B3LYP-D4/C-PCM with 12 explicit outer waters gives [Cu(C5H7O2)(OH)]⁻(aq) (T-shaped, singlet, ligand bound by 2 carbonyl O; ligand, in any protonation state: acetylacetonate) a mean bond length from Cu to the ligand's carbonyl O of 2.067 Å, a mean Cu–OH bond distance of 1.916 Å, a number of hydrogen bonds donated to outer-sphere water molecules of 1 and a number of hydrogen bonds donated to the solute by outer-shell water molecules of 6.